Relaxed structures from a DFT study of these cases:
- O on N's site with added H near the interface of Al2O3 on GaN(0001)
- O on N's site near the interface of Al2O3 on GaN(0001)

They can include metastable forms and reference structures, such as a clean host or a free molecule. Learned potentials proposed many of the starting structures, and made any amorphous part.

A periodic cell (Al52Ga75H5N74O80, charge +2), relaxed in r2SCAN:
286
Lattice="11.4785 0 0 -0.4415 11.47 0 -0.3313 -0.3754 23.6772" pbc="T T T"
N 7.861 5.5 0.043
N 0.799 10.09 0.036
N 8.744 2.462 0.115
N 2.532 4.01 0.073
N 10.956 4.792 0.127
N 6.546 0.176 0.233
N 0.341 1.691 0.189
N 4.752 6.268 0.172
N 6.966 8.557 0.155
N 3.909 9.368 0.187
N 1.689 7.068 0.25
N 10.046 7.838 0.296
N 9.156 10.894 0.285
Ga 5.166 1.486 0.66
Ga 2.169 2.197 0.677
Ga 7.357 3.741 0.665
Ga 4.318 4.47 0.739
Ga 2.549 10.63 0.73
Ga 8.305 0.737 0.844
Ga 10.479 3.013 0.755
Ga 1.232 5.248 0.78
Ga 9.574 6.011 0.789
Ga 6.559 6.754 0.765
Ga 3.488 7.578 0.806
Ga 0.345 8.362 0.822
Ga 5.673 9.832 0.817
Ga 10.969 11.336 0.78
Ga 8.685 9.09 0.879
N 5.196 1.444 2.663
N 2.129 2.204 2.659
N 10.514 2.977 2.724
N 7.404 3.732 2.682
N 4.317 4.494 2.716
N 1.242 5.271 2.738
N 6.537 6.792 2.734
N 2.546 10.625 2.705
N 10.959 11.372 2.731
N 8.297 0.699 2.783
N 9.612 6.025 2.751
N 3.445 7.568 2.753
N 0.359 8.334 2.768
N 8.728 9.099 2.81
N 5.656 9.86 2.763
Ga 3.445 0.935 3.322
Ga 0.376 1.689 3.315
Ga 5.648 3.215 3.318
Ga 2.561 3.974 3.326
Ga 10.948 4.768 3.335
Ga 7.843 5.503 3.348
Ga 4.771 6.279 3.341
Ga 6.516 0.188 3.355
Ga 8.734 2.49 3.352
Ga 1.683 7.058 3.365
Ga 10.061 7.812 3.374
Ga 6.963 8.573 3.393
Ga 3.876 9.364 3.353
Ga 0.803 10.116 3.386
Ga 9.187 10.889 3.386
N 6.531 0.184 5.319
N 3.44 0.931 5.294
N 0.384 1.676 5.281
N 8.772 2.48 5.343
N 5.653 3.224 5.297
N 2.548 3.981 5.32
N 10.96 4.779 5.318
N 7.854 5.513 5.318
N 4.767 6.293 5.307
N 1.673 7.05 5.344
N 10.064 7.813 5.338
N 6.975 8.587 5.346
N 3.872 9.357 5.316
N 0.789 10.104 5.342
N 9.191 10.889 5.351
Ga 10.575 2.974 5.84
Ga 8.297 0.688 5.942
Ga 5.196 1.444 5.933
Ga 2.128 2.187 5.947
Ga 7.416 3.735 5.932
Ga 4.328 4.507 5.898
Ga 1.243 5.27 5.861
Ga 9.608 6.036 5.943
Ga 6.537 6.798 5.939
Ga 3.448 7.572 5.932
Ga 5.64 9.866 5.935
Ga -0.079 -0.086 5.976
Ga 0.342 8.327 5.969
Ga 8.748 9.098 5.966
Ga 2.551 10.626 5.958
N 10.789 2.999 7.833
N -0.074 -0.093 7.945
N 8.271 0.65 7.92
N 5.183 1.448 7.893
N 2.141 2.198 7.92
N 7.36 3.756 7.906
N 4.277 4.539 7.853
N 9.606 6.017 7.907
N 6.543 6.81 7.892
N 3.417 7.557 7.889
N 0.339 8.294 7.931
N 8.765 9.099 7.926
N 5.617 9.849 7.89
N 2.528 10.621 7.916
H 9.902 2.527 7.96
O 1.209 5.261 7.954
Ga 5.551 3.251 8.505
Ga 4.773 6.313 8.496
Ga 6.98 8.612 8.518
Ga 3.853 9.354 8.538
Ga 6.455 0.135 8.554
Ga 3.443 0.907 8.587
Ga 2.612 3.932 8.564
Ga 10.84 4.769 8.615
Ga 7.83 5.542 8.577
Ga 1.694 7.13 8.602
Ga 10.055 7.797 8.593
Ga 0.788 10.076 8.614
Ga 9.203 10.876 8.603
Ga 0.456 1.613 8.657
Ga 8.233 2.328 8.753
N 5.622 3.259 10.428
N 4.778 6.32 10.412
N 6.983 8.672 10.446
N 6.481 0.245 10.496
N 3.395 0.922 10.536
N 8.7 2.445 10.546
N 2.587 3.978 10.492
N 10.87 4.734 10.54
N 7.813 5.542 10.53
N 1.689 7.019 10.544
N 10.066 7.748 10.539
N 3.843 9.37 10.472
N 9.211 10.888 10.542
N 0.347 1.629 10.625
N 0.796 10.011 10.573
Ga 1.219 5.216 11.022
Ga 7.355 3.767 11.118
Ga 4.37 4.566 11.09
Ga 6.503 6.884 11.088
Ga 3.49 7.588 11.099
Ga 8.766 9.103 11.11
Ga 5.618 9.914 11.078
Ga 8.258 0.614 11.246
Ga 5.141 1.517 11.179
Ga 2.128 2.205 11.229
Ga 10.476 2.914 11.153
Ga 2.532 10.605 11.219
Ga 9.528 6.034 11.306
Ga 0.329 8.238 11.272
Ga -0.512 11.256 11.321
H 8.259 0.551 12.769
O 1.083 5.041 12.832
O 6.585 7.398 12.841
O 4.786 1.94 12.938
O 7.301 3.373 12.901
O 4.769 4.78 12.916
O 3.88 7.515 12.888
O 9.075 8.957 12.925
O 5.318 10.014 12.88
O 1.831 2.473 13.043
O 10.38 3.014 13.066
O 9.034 6.125 13.14
O -0.251 10.706 13.099
O 2.544 10.832 13.085
O 0.227 7.847 13.154
Al 8.14 7.675 13.69
Al 5.586 3.301 13.777
Al 0.494 3.608 13.811
Al 5.294 8.404 13.827
Al 8.716 2.912 13.915
Al 4.035 6.077 13.923
Al 0.84 6.386 13.96
Al 4.146 10.921 13.959
Al 10.564 9.2 14.097
Al 1.129 11.128 14.325
Al 2.831 2.395 14.538
O 8.658 1.33 14.745
O -0.281 5.22 14.83
O 2.437 6.19 14.754
Al 9.344 5.741 14.938
O 6.962 8.636 14.858
O 5.542 0.489 15.014
O 4.119 3.589 14.995
O 4.248 9.439 14.979
O 5.084 6.873 15.061
O 9.647 7.63 15.098
O 3.059 0.726 15.195
O 0.423 0.776 15.194
O 6.662 2.981 15.233
O 8.98 4.025 15.198
O 0.699 9.602 15.227
O 9.436 10.253 15.221
Al 10.147 0.508 15.388
O 1.358 3.139 15.356
Al 7.032 1.177 15.607
O 7.53 5.954 15.644
Al 7.955 9.653 15.956
Al 6.502 7.328 16.138
Al 7.456 4.235 16.299
Al 4.511 0.849 16.512
Al 2.435 6.51 16.502
Al -0.142 5.098 16.646
O 7.26 11.111 16.571
Al 0.623 1.994 16.653
Al 4.333 3.969 16.73
Al 4.077 9.176 16.673
O 10.319 1.486 16.837
O 0.739 6.569 16.835
O 2.604 8.227 16.843
Al 0.968 9.063 16.889
O 9.736 5.836 16.955
Al 9.613 7.62 17.04
O 7.963 8.276 17.084
O 6.149 1.455 17.217
O 3.803 2.371 17.273
O 5.912 4.539 17.361
O 3.208 5.216 17.409
O 5.33 8.065 17.354
O 10.751 8.919 17.436
O 0.035 3.591 17.514
O 3.982 10.768 17.469
O 8.498 3.838 17.778
Al 9.534 2.467 18.043
Al 7.139 0.378 18.096
O 1.513 1.404 18.125
O 1.547 9.85 18.467
Al 9.056 5.372 18.707
O 8.487 1.196 18.774
Al 3.289 2.321 18.966
O 9.689 7.223 19.001
Al 5.07 7.684 19.069
Al 10.272 9.328 19.119
Al 1.534 -0.021 19.202
Al 5.885 4.645 19.194
O 5.905 10.8 19.262
O -0.631 11.039 19.308
Al 0.31 3.482 19.389
O 2.138 3.682 19.37
Al 2.92 5.331 19.378
O 4.64 6.016 19.416
O 1.658 6.649 19.439
O 3.744 8.819 19.431
O 8.681 10.133 19.366
Al 4.093 10.659 19.371
O 10.558 2.214 19.499
O 10.701 4.969 19.458
O 3.392 0.607 19.605
Al 1.938 8.452 19.649
Al 9.863 0.515 19.689
O 4.807 3.273 19.662
O 7.526 5.215 19.707
Al -0.205 6.677 19.826
O 6.499 8.098 19.942
Al 7.112 9.692 19.872
O 0.105 8.512 20.082
O 1.581 -0.281 21.138
O 6.729 2.084 21.35
O 0.53 3.626 21.317
O 3.036 5.154 21.305
O 3.98 10.626 21.33
O 9.328 0.639 21.422
Al 5.237 2.941 21.54
O 5.799 4.772 21.535
O 2.036 8.645 21.473
O 3.409 2.292 21.556
O 8.957 3.863 21.585
Al 7.596 5.135 21.642
O 10.783 6.326 21.567
O 7.237 9.763 21.643
Al 3.166 0.461 21.667
O 8.02 6.922 21.733
O 4.831 7.644 21.748
O 10.025 9.269 21.75
Al 0.474 9.593 21.76
Al 8.346 2.138 21.897
Al 2.235 3.649 21.85
Al 10.603 4.525 21.912
Al 6.631 8.072 21.886
Al 4.476 5.9 21.982
Al 3.663 9.005 22.003
Al 9.626 7.533 22.143
Al 8.762 10.483 22.14
H -0.016 1.296 22.844
H 6.253 -0.23 22.888
H 1.356 6.724 22.907
N 3.099 0.513 23.649
N 5.265 2.867 23.656

A periodic cell (Al52Ga75H5N74O80, charge +2), relaxed in r2SCAN:
286
Lattice="11.4785 0 0 -0.4415 11.47 0 -0.3313 -0.3754 23.6772" pbc="T T T"
N 7.845 5.503 0.033
N 0.784 10.091 0.038
N 8.726 2.462 0.106
N 2.515 4.007 0.079
N 10.941 4.792 0.123
N 6.952 8.558 0.149
N 6.524 0.175 0.224
N 0.325 1.692 0.19
N 4.736 6.266 0.168
N 3.894 9.368 0.188
N 1.673 7.068 0.251
N 10.034 7.84 0.29
N 9.146 10.892 0.281
Ga 7.337 3.744 0.65
Ga 5.147 1.487 0.66
Ga 2.149 2.196 0.687
Ga 10.461 3.013 0.749
Ga 4.301 4.471 0.739
Ga 2.535 10.63 0.734
Ga 8.286 0.732 0.828
Ga 1.216 5.248 0.78
Ga 9.558 6.014 0.78
Ga 6.542 6.755 0.759
Ga 3.473 7.577 0.805
Ga 0.331 8.363 0.821
Ga 5.658 9.831 0.814
Ga 10.956 11.339 0.784
Ga 8.671 9.09 0.873
N 5.172 1.446 2.664
N 2.099 2.205 2.675
N 10.486 2.981 2.719
N 7.374 3.741 2.659
N 4.292 4.495 2.715
N 1.224 5.272 2.74
N 9.592 6.032 2.738
N 6.516 6.794 2.728
N 2.53 10.627 2.71
N 10.944 11.381 2.738
N 8.273 0.69 2.763
N 3.428 7.569 2.754
N 0.344 8.338 2.767
N 8.711 9.101 2.803
N 5.637 9.859 2.758
Ga 6.495 0.187 3.348
Ga 3.422 0.938 3.329
Ga 0.34 1.7 3.332
Ga 8.692 2.487 3.316
Ga 5.626 3.219 3.313
Ga 2.54 3.975 3.334
Ga 10.925 4.775 3.324
Ga 7.824 5.506 3.336
Ga 4.753 6.278 3.341
Ga 1.667 7.058 3.365
Ga 10.044 7.816 3.366
Ga 6.945 8.574 3.389
Ga 3.861 9.363 3.355
Ga 0.786 10.12 3.389
Ga 9.168 10.891 3.378
N 6.508 0.182 5.309
N 3.406 0.939 5.309
N 0.315 1.712 5.322
N 8.691 2.47 5.281
N 5.625 3.228 5.289
N 2.523 3.975 5.336
N 10.929 4.792 5.302
N 7.839 5.521 5.301
N 4.749 6.288 5.307
N 1.658 7.047 5.345
N 10.053 7.824 5.328
N 6.959 8.59 5.34
N 3.858 9.356 5.32
N 0.774 10.113 5.349
N 9.182 10.89 5.342
Ga 10.439 3.007 5.808
Ga 8.278 0.68 5.933
Ga 5.18 1.448 5.926
Ga 7.385 3.747 5.926
Ga 4.308 4.502 5.91
Ga 1.214 5.265 5.86
Ga 9.587 6.053 5.935
Ga 6.522 6.8 5.931
Ga 3.436 7.569 5.933
Ga 5.629 9.869 5.942
Ga 11.38 -0.076 5.976
Ga 2.08 2.187 5.953
Ga 0.329 8.326 5.963
Ga 8.733 9.102 5.958
Ga 2.54 10.624 5.963
H -0.11 2.704 7.8
N 10.441 3.124 7.804
N 8.314 0.666 7.896
N 5.191 1.449 7.882
N 7.432 3.738 7.886
N 4.295 4.504 7.865
N 9.594 6.065 7.896
N 6.536 6.809 7.883
N 3.425 7.555 7.892
N 0.345 8.265 7.928
N 8.762 9.098 7.916
N 5.635 9.876 7.895
N 2.534 10.616 7.925
N 2.069 2.183 7.955
O 1.212 5.243 7.96
N -0.503 11.322 7.96
Ga 6.528 0.19 8.543
Ga 8.719 2.428 8.533
Ga 5.652 3.232 8.494
Ga 4.776 6.294 8.49
Ga 6.977 8.61 8.511
Ga 3.881 9.355 8.54
Ga 3.487 0.897 8.587
Ga 2.63 3.914 8.589
Ga 10.82 4.833 8.618
Ga 7.829 5.533 8.553
Ga 1.708 7.108 8.602
Ga 10.047 7.812 8.596
Ga 0.818 10.003 8.624
Ga 9.185 10.866 8.593
Ga 0.631 1.321 8.884
N 5.649 3.249 10.412
N 4.793 6.312 10.406
N 6.996 8.657 10.44
N 6.51 0.237 10.486
N 3.412 0.915 10.536
N 8.773 2.445 10.454
N 2.61 3.965 10.514
N 10.898 4.736 10.537
N 7.83 5.527 10.51
N 1.707 7.01 10.545
N 10.078 7.744 10.542
N 3.861 9.364 10.475
N 9.23 10.875 10.535
N 0.811 9.998 10.586
N 0.39 1.595 10.73
Ga 7.411 3.713 11.046
Ga 1.241 5.208 11.029
Ga 4.411 4.554 11.081
Ga 6.523 6.863 11.078
Ga 3.51 7.579 11.097
Ga 8.769 9.095 11.11
Ga 5.644 9.913 11.065
Ga 8.293 0.662 11.18
Ga 5.184 1.509 11.159
Ga 10.488 2.918 11.16
Ga 2.552 10.595 11.228
Ga 2.195 2.208 11.299
Ga 9.532 6.025 11.301
Ga 0.341 8.217 11.281
Ga -0.521 11.206 11.373
H 8.329 0.632 12.71
O 1.092 5.034 12.839
O 6.596 7.383 12.832
O 4.817 1.926 12.909
O 7.327 3.357 12.855
O 4.781 4.769 12.912
O 3.887 7.497 12.888
O 9.084 8.952 12.927
O 5.337 9.993 12.872
O 1.85 2.481 13.091
O 10.395 3.009 13.069
O 9.045 6.122 13.136
O -0.241 10.682 13.129
O 2.558 10.839 13.095
O 0.239 7.84 13.164
Al 5.603 3.291 13.746
Al 8.147 7.667 13.684
Al 0.49 3.613 13.828
Al 5.305 8.38 13.819
Al 8.715 2.895 13.898
Al 4.039 6.056 13.925
Al 4.173 10.893 13.942
Al 0.847 6.378 13.966
Al 10.569 9.182 14.115
Al 1.14 11.133 14.348
Al 2.811 2.409 14.604
O 8.654 1.316 14.742
O -0.282 5.212 14.827
O 2.442 6.181 14.761
Al 9.345 5.729 14.932
O 6.968 8.621 14.854
O 5.526 0.482 15.007
O 4.122 3.588 14.994
O 4.257 9.42 14.972
O 5.093 6.856 15.057
O 9.66 7.621 15.098
O 3.031 0.734 15.229
O 0.41 0.783 15.188
O 6.668 2.974 15.207
O 8.985 4.009 15.187
O 0.709 9.607 15.244
O 9.436 10.237 15.23
Al 10.137 0.494 15.388
O 1.335 3.154 15.393
Al 7.024 1.168 15.594
O 7.536 5.942 15.635
Al 7.951 9.641 15.959
Al 6.506 7.313 16.136
Al 7.46 4.222 16.288
Al 4.5 0.839 16.509
Al 2.431 6.496 16.511
Al -0.151 5.067 16.644
O 7.245 11.098 16.566
Al 0.601 1.974 16.664
Al 4.342 3.964 16.73
Al 4.074 9.162 16.667
O 2.596 8.217 16.846
O 10.308 1.445 16.853
O 0.742 6.524 16.852
Al 0.974 9.076 16.903
O 9.734 5.823 16.952
Al 9.619 7.607 17.039
O 7.966 8.26 17.081
O 6.142 1.452 17.203
O 3.797 2.367 17.267
O 5.328 8.053 17.349
O 5.919 4.532 17.356
O 3.217 5.207 17.412
O 10.759 8.905 17.44
O -0.022 3.56 17.525
O 3.976 10.756 17.462
O 8.493 3.828 17.773
Al 9.543 2.466 18.042
Al 7.132 0.379 18.089
O 1.506 1.397 18.128
O 1.549 9.851 18.477
Al 9.05 5.363 18.703
O 8.478 1.197 18.771
Al 3.271 2.317 18.958
O 9.686 7.215 18.998
Al 5.064 7.68 19.066
Al 10.263 9.318 19.12
Al 1.525 -0.025 19.212
Al 5.879 4.641 19.192
O 5.895 10.802 19.257
O -0.639 11.029 19.309
Al 0.295 3.473 19.402
O 2.119 3.679 19.357
Al 2.915 5.321 19.378
O 4.635 6.013 19.418
O 1.657 6.643 19.445
O 3.738 8.814 19.431
O 8.67 10.127 19.355
Al 4.083 10.655 19.367
O 10.551 2.2 19.512
O 10.692 4.962 19.465
O 3.385 0.604 19.602
Al 9.851 0.506 19.684
O 4.789 3.274 19.655
O 7.519 5.212 19.703
Al 1.934 8.445 19.655
Al -0.208 6.671 19.825
O 6.49 8.099 19.939
Al 7.101 9.694 19.869
O 0.101 8.506 20.082
O 1.57 -0.281 21.141
O 6.714 2.085 21.342
O 0.521 3.622 21.321
O 3.028 5.143 21.304
O 3.968 10.625 21.331
O 9.312 0.634 21.416
Al 5.221 2.941 21.535
O 5.789 4.77 21.529
O 2.026 8.645 21.476
O 3.394 2.289 21.554
O 8.946 3.861 21.581
Al 7.586 5.135 21.637
O 10.776 6.325 21.566
O 7.229 9.762 21.64
Al 3.155 0.46 21.67
O 8.01 6.922 21.726
O 4.82 7.643 21.747
O 10.016 9.268 21.742
Al 0.464 9.592 21.761
Al 8.332 2.135 21.887
Al 2.223 3.644 21.859
Al 10.591 4.524 21.909
Al 6.62 8.071 21.882
Al 4.465 5.898 21.977
Al 3.654 9.004 22.005
Al 9.616 7.533 22.138
Al 8.753 10.481 22.137
H -0.026 1.295 22.845
H 6.223 -0.23 22.879
H 1.34 6.723 22.907
N 5.245 2.867 23.649
N 3.08 0.514 23.653

A periodic cell (Al52Ga75H5N74O80, charge +2), relaxed in r2SCAN:
286
Lattice="11.4785 0 0 -0.4415 11.47 0 -0.3313 -0.3754 23.6772" pbc="T T T"
N 7.862 5.498 0.044
N 0.796 10.085 0.037
N 8.742 2.458 0.111
N 2.528 4.007 0.077
N 10.953 4.787 0.126
N 6.544 0.171 0.227
N 0.339 1.688 0.192
N 4.752 6.266 0.171
N 6.966 8.554 0.153
N 3.909 9.363 0.185
N 1.686 7.063 0.254
N 10.045 7.832 0.299
N 9.157 10.89 0.284
Ga 5.167 1.484 0.651
Ga 2.163 2.195 0.682
Ga 7.357 3.739 0.663
Ga 4.319 4.468 0.733
Ga 2.547 10.622 0.725
Ga 8.303 0.732 0.841
Ga 10.475 3.009 0.755
Ga 1.225 5.244 0.785
Ga 9.575 6.004 0.795
Ga 6.56 6.752 0.763
Ga 3.486 7.574 0.805
Ga 0.342 8.357 0.824
Ga 5.672 9.828 0.814
Ga 10.968 11.334 0.783
Ga 8.685 9.086 0.878
N 5.199 1.442 2.655
N 2.12 2.2 2.675
N 10.506 2.972 2.721
N 7.404 3.729 2.677
N 4.319 4.492 2.708
N 1.23 5.266 2.747
N 6.538 6.788 2.732
N 2.543 10.614 2.701
N 10.957 11.372 2.736
N 8.294 0.692 2.777
N 9.617 6.013 2.758
N 3.442 7.562 2.754
N 0.357 8.33 2.77
N 8.728 9.091 2.809
N 5.653 9.856 2.76
Ga 3.452 0.922 3.293
Ga 0.352 1.692 3.327
Ga 5.65 3.214 3.312
Ga 2.564 3.983 3.311
Ga 7.843 5.499 3.349
Ga 4.773 6.277 3.339
Ga 6.516 0.183 3.352
Ga 8.729 2.483 3.355
Ga 10.94 4.747 3.364
Ga 1.679 7.053 3.368
Ga 10.06 7.803 3.377
Ga 6.961 8.569 3.392
Ga 3.877 9.356 3.353
Ga 0.798 10.112 3.385
Ga 9.183 10.883 3.385
N 6.526 0.18 5.314
N 3.455 0.908 5.275
N 0.363 1.687 5.312
N 8.749 2.465 5.328
N 5.651 3.222 5.29
N 2.559 3.988 5.309
N 7.857 5.514 5.312
N 4.769 6.292 5.305
N 1.67 7.041 5.349
N 10.065 7.801 5.339
N 6.971 8.588 5.343
N 3.87 9.351 5.318
N 0.784 10.1 5.344
N 9.193 10.879 5.346
N 10.951 4.738 5.357
Ga 2.155 2.175 5.807
Ga 8.293 0.673 5.95
Ga 5.204 1.446 5.925
Ga 7.416 3.737 5.938
Ga 4.341 4.508 5.901
Ga 1.234 5.261 5.868
Ga 6.542 6.798 5.937
Ga 3.447 7.565 5.934
Ga 5.64 9.867 5.943
Ga 2.546 10.611 5.948
Ga 11.393 -0.092 5.98
Ga 10.508 2.944 5.957
Ga 9.611 6.024 5.955
Ga 0.338 8.319 5.972
Ga 8.747 9.088 5.962
H 1.152 2.807 7.565
N 8.285 0.668 7.911
N 5.135 1.468 7.883
N 2.009 2.326 7.879
N 7.421 3.74 7.896
N 4.332 4.538 7.856
N 9.623 6.01 7.915
N 6.551 6.818 7.888
N 3.422 7.567 7.892
N 0.34 8.291 7.934
N 8.761 9.075 7.918
N 5.623 9.885 7.896
N 2.507 10.633 7.909
N -0.092 -0.127 7.951
N 10.556 2.932 7.951
O 1.233 5.254 7.963
Ga 6.5 0.203 8.55
Ga 8.719 2.443 8.546
Ga 5.648 3.24 8.504
Ga 4.792 6.324 8.496
Ga 6.972 8.62 8.517
Ga 3.866 9.367 8.536
Ga 3.453 0.867 8.599
Ga 2.683 4.017 8.608
Ga 10.819 4.719 8.631
Ga 7.837 5.532 8.563
Ga 1.696 7.133 8.606
Ga 10.055 7.784 8.599
Ga 0.774 10.065 8.627
Ga 9.159 10.849 8.586
Ga 0.206 1.55 8.775
N 5.626 3.263 10.421
N 4.782 6.33 10.412
N 6.979 8.676 10.445
N 6.471 0.259 10.489
N 3.372 0.942 10.514
N 8.741 2.454 10.477
N 2.599 3.991 10.511
N 7.815 5.537 10.52
N 1.694 7.026 10.547
N 10.063 7.751 10.544
N 3.84 9.385 10.468
N 9.207 10.885 10.529
N 10.88 4.74 10.561
N 0.788 10.013 10.581
N 0.327 1.622 10.688
Ga 1.218 5.227 11.034
Ga 7.39 3.724 11.056
Ga 4.398 4.574 11.097
Ga 6.514 6.88 11.085
Ga 3.496 7.599 11.097
Ga 8.759 9.108 11.111
Ga 5.623 9.932 11.071
Ga 8.265 0.669 11.186
Ga 5.144 1.53 11.166
Ga 2.117 2.219 11.232
Ga 10.453 2.932 11.199
Ga 2.523 10.607 11.218
Ga 9.523 6.033 11.305
Ga 0.325 8.234 11.278
Ga -0.533 11.238 11.35
H 8.287 0.604 12.716
O 1.097 5.043 12.845
O 6.587 7.403 12.838
O 4.77 1.946 12.924
O 7.309 3.362 12.865
O 4.78 4.788 12.922
O 3.884 7.524 12.886
O 9.078 8.961 12.928
O 5.316 10.023 12.874
O 1.833 2.475 13.042
O 10.384 3.021 13.1
O 9.036 6.131 13.143
O -0.252 10.698 13.117
O 2.544 10.842 13.076
O 0.23 7.846 13.159
Al 8.141 7.678 13.688
Al 5.6 3.3 13.757
Al 0.502 3.613 13.825
Al 5.299 8.415 13.822
Al 8.7 2.913 13.918
Al 4.044 6.087 13.921
Al 0.849 6.389 13.968
Al 4.146 10.931 13.955
Al 10.564 9.194 14.108
Al 1.134 11.122 14.336
Al 2.845 2.39 14.528
O 8.663 1.326 14.746
O -0.272 5.225 14.84
O 2.448 6.194 14.756
Al 9.35 5.744 14.937
O 6.967 8.642 14.856
O 5.547 0.499 15.005
O 4.134 3.577 14.991
O 4.251 9.449 14.976
O 5.088 6.884 15.062
O 9.652 7.635 15.102
O 3.07 0.719 15.188
O 0.434 0.774 15.204
O 6.683 2.983 15.21
O 8.98 4.032 15.196
O 0.707 9.594 15.233
O 9.442 10.257 15.23
Al 10.155 0.514 15.387
O 1.377 3.136 15.356
Al 7.04 1.177 15.6
O 7.533 5.962 15.649
Al 7.958 9.658 15.956
Al 6.505 7.336 16.138
Al 7.458 4.239 16.293
Al 4.517 0.853 16.507
Al 2.448 6.516 16.502
O 7.254 11.11 16.571
Al 0.633 2.003 16.655
Al 4.331 3.965 16.725
Al -0.132 5.116 16.655
Al 4.085 9.184 16.67
O 10.326 1.503 16.832
O 0.747 6.597 16.825
O 2.62 8.229 16.847
Al 0.97 9.04 16.892
O 9.742 5.842 16.959
Al 9.611 7.624 17.043
O 7.964 8.282 17.085
O 6.156 1.465 17.208
O 3.803 2.367 17.271
O 5.912 4.532 17.354
O 3.207 5.212 17.407
O 5.335 8.072 17.355
O 10.751 8.919 17.441
O 0.059 3.607 17.513
O 3.99 10.774 17.469
O 8.499 3.841 17.776
Al 9.526 2.466 18.041
Al 7.134 0.381 18.092
O 1.517 1.408 18.131
O 1.548 9.843 18.467
Al 9.056 5.374 18.708
O 8.487 1.193 18.77
Al 3.282 2.317 18.962
O 9.688 7.225 19.007
Al 5.071 7.685 19.069
Al 10.273 9.329 19.121
Al 1.536 -0.026 19.201
Al 5.884 4.642 19.187
O 5.906 10.804 19.264
O -0.629 11.04 19.306
Al 0.311 3.484 19.387
O 2.139 3.682 19.375
Al 2.921 5.329 19.379
O 4.641 6.016 19.412
O 1.657 6.647 19.438
O 3.746 8.82 19.436
O 8.683 10.135 19.369
Al 4.095 10.659 19.373
O 10.556 2.218 19.492
O 10.701 4.971 19.458
O 3.392 0.604 19.607
Al 9.865 0.516 19.688
O 4.805 3.271 19.66
O 7.524 5.214 19.705
Al 1.94 8.45 19.651
Al -0.206 6.678 19.831
O 6.5 8.099 19.941
Al 7.113 9.694 19.872
O 0.106 8.512 20.085
O 1.58 -0.286 21.139
O 6.729 2.082 21.344
O 0.529 3.624 21.317
O 3.036 5.153 21.307
O 3.979 10.626 21.334
O 9.33 0.639 21.42
Al 5.237 2.939 21.536
O 5.799 4.77 21.535
O 2.036 8.641 21.475
O 3.407 2.289 21.558
O 8.956 3.861 21.583
Al 7.596 5.133 21.641
O 10.784 6.324 21.57
O 7.238 9.763 21.643
Al 3.164 0.46 21.668
O 8.019 6.919 21.732
O 4.832 7.642 21.746
O 10.024 9.265 21.751
Al 0.474 9.588 21.761
Al 8.345 2.136 21.894
Al 2.233 3.647 21.85
Al 10.602 4.523 21.912
Al 6.632 8.071 21.884
Al 4.477 5.899 21.981
Al 3.665 9.002 22.001
Al 9.624 7.53 22.146
Al 8.763 10.482 22.139
H -0.015 1.292 22.847
H 6.252 -0.237 22.883
H 1.352 6.716 22.91
N 3.095 0.511 23.653
N 5.265 2.865 23.651
